We ran r2SCAN+rVV10 on the Ga3OCl4 (1-10) surface (P-1) and found that its surface energy γ is 0.14 J m-2. We ran phonons at Γ and the response to a field (r2SCAN+rVV10) on Sr2BiI (Fd-3m) (temperature: 900, bands: hse06, carriers: electrons, doping: 19) and found that its static permittivity entered in the AMSET transport calculation is 11.7 and its effective polar optical phonon energy is 15 meV. We ran r²SCAN on HfTi4B4C3 (P-3m1) and found that its atomic volume is 9.7 Å3/atom. We ran HSEsol on HgBe3Te4 (I-42m) and found that its static k value is 10.0. When BaBi2O (P-3m1) is calculated with r²SCAN, the formation enthalpy is -1.30 eV/atom. We ran r²SCAN on the CaScAsF2 (11-20) surface (P3m1) and found that its surface energy γ is 0.77 J m-2. We ran HSE on BeRe2O8 (P-3m1) and found that its Nv*K* for holes (HSE06) is 1.9, its smallest eigenvalue of the HSE06 hole effective mass tensor is 2.20 mₑ, its minimum same-k energy spacing between the topmost valence band and the next near the valence band maximum in HSE06 is 0.06 eV, its assured hole Fermi surface complexity factor (HSE06) is 1.6, its assured hole density-of-states effective mass (HSE06) is 3.44 mₑ and its HSE06 mean in-plane hole mass is 2.20 mₑ. We ran r2SCAN's bands fitted to HSE06's (with spin-orbit coupling) on Ge2Te3 (R-3) (temperature: 600, bands: hse06, carriers: electrons, doping: 19) and found that its band gap used in the calculation (HSE06 with spin-orbit coupling) is 1.11 eV. We ran r²SCAN on the Pt2SnO6 (011) surface (P21/c) and found that its surface energy γ is 1.72 J m-2. When Hf7SiO16 (P1) is calculated with r2SCAN+rVV10, the crystal density is 9.56 g/cm^3, the signed distance to the hull of all other phases (positive above) is 94 meV atom⁻¹ and the E_coh is 7.73 eV/atom. When Ba10ThTe24 (P422) is calculated with r2SCAN+rVV10, the total magnetic moment per atom is 0.00 μ_B/atom. When Mg4Pt2H (I-42m) is calculated with GGA-PBEsol, the total magnetic moment per atom is 0.00 μ_B/atom.